trigonal Cr₂SeS₃ in No. 156, at 300 K by r²SCAN+rVV10 => cubic forces at classical thermal displacements percent of harmonic 14, four phonon percent of heat carrying phonons scattering 3, tunnelling percent of conductivity 0.00
tetragonal BeLi₂SiTe₄ in No. 82, at 600 K by r²SCAN+rVV10 => cubic forces at classical thermal displacements percent of harmonic 29, four phonon percent of heat carrying phonons scattering 21, tunnelling percent of conductivity 4
triclinic barium phosphide BaP₁₅ in No. 2, at 600 K by r²SCAN+rVV10 => cubic forces at classical thermal displacements percent of harmonic 25, four phonon percent of heat carrying phonons scattering 10, tunnelling percent of conductivity 15
trigonal tribarium diantimonide (Ba₃Sb₂) in No. 164, at 300 K by r²SCAN+rVV10 => cubic forces at classical thermal displacements percent of harmonic 20, four phonon percent of heat carrying phonons scattering 11, tunnelling percent of conductivity 7
L12 SnPd₃ in No. 221, at 300 K by DFT (r2SCAN) => cubic forces at classical thermal displacements percent of harmonic 19, four phonon percent of heat carrying phonons scattering 11, tunnelling percent of conductivity 7
monoclinic copper tin arsenide CuSn₂As₃ in No. 9, at 600 K by r²SCAN+rVV10 => cubic forces at classical thermal displacements percent of harmonic 27, four phonon percent of heat carrying phonons scattering 21, tunnelling percent of conductivity 4
orthorhombic Ga₅As₃S₃ in No. 25, at 600 K by DFT (r2SCAN) => cubic forces at classical thermal displacements percent of harmonic 24, four phonon percent of heat carrying phonons scattering 18, tunnelling percent of conductivity 3
rhombohedral Zn₄KAsP₂ in No. 166, at 300 K by DFT (r2SCAN) => cubic forces at classical thermal displacements percent of harmonic 25, four phonon percent of heat carrying phonons scattering 25, tunnelling percent of conductivity 13
tetragonal zinc orthogermanate (Zn₂GeO₄) in No. 91, at 600 K by DFT (r2SCAN) => cubic forces at classical thermal displacements percent of harmonic 20, four phonon percent of heat carrying phonons scattering 10, tunnelling percent of conductivity 15
Nd2WO6 in P212121, at 600 K by DFT (r2SCAN) => cubic forces at classical thermal displacements percent of harmonic 21, four phonon percent of heat carrying phonons scattering 8, tunnelling percent of conductivity 33